Calculated properties

[DFT-PBE] Ge₃CSi₁₂ [I-4m2] (remark: doubtful: it includes the strain energy of another functional's geometry): energy of mixing from GeSi3 and CSi3 in the P-4m2 structure = 66.02 meV/atom